Compound  Space group  Case  Functional  Result
Mn1 S2 Zn1(11-20)  P3m1  terminated by Mn1 S2 Zn1 over Mn1 S2 Zn1  DFT-r2SCAN  shift of the outer Mn atoms toward the vacuum, relative to the slab midplane -0.40 Å; shift of the outer Zn atoms toward the vacuum, relative to the slab midplane -0.47 Å
Sr3Zn3Al  C2/m  (010) surface, ending in Sr3Zn3Al over Sr3Zn3Al  DFT-r2SCAN  shift of the outer Al atoms toward the vacuum, relative to the slab midplane -0.12 Å
Cu5 Ga2 Zn2(31-2)  C2/m  terminated by Cu5 Ga2 Zn2 over Cu5 Ga2 Zn2  DFT-r2SCAN  shift of the outer Zn atoms toward the vacuum, relative to the slab midplane 0.06 Å
Chevrel-phase Mo$_3$Te$_4$(11-20)  -  terminated by Te over Te  DFT-r2SCAN  shift of the outer Te atoms toward the vacuum, relative to the slab midplane -0.08 Å
B1 barium selenide(210)  -  terminated by a half-occupied layer of BaSe over BaSe  r2SCAN+rVV10  shift of the outer Ba atoms toward the vacuum, relative to the slab midplane -0.10 Å; shift of the outer Se atoms toward the vacuum, relative to the slab midplane -0.05 Å
SrGeO3  P-1  (011) surface, ending in Sr (out of SrO2) over O, 2 O (out of GeO3), O, SrGe, GeO (out of GeO3), O, Sr, 2 O (out of SrO2) and Ge2O2  DFT-r2SCAN  shift of the outer Sr atoms toward the vacuum, relative to the slab midplane -0.32 Å
Bi2 In4 S9(100)  P2$_1$/m  terminated by BiS$_3$ over BiIn  r2SCAN+rVV10  shift of the outer Bi atoms toward the vacuum, relative to the slab midplane -0.39 Å
SrNiGe  Pnma  (101) surface, ending in Sr over Ge  DFT-r2SCAN  shift of the outer Sr atoms toward the vacuum, relative to the slab midplane -0.28 Å